First-principles data

Formula; Symmetry; Method; Remark; Net magnetic moment [μB/atom]
KBe4AsSe3; #38; r²SCAN; -; 0.00
FeMoI5; #67; r²SCAN; the magnetic order is undecided; 0.00
chalcopyrite ZnGeAs2; I-42d; r²SCAN+rVV10; -; 0.00
EuYbAs; #160; r²SCAN; -; 2.63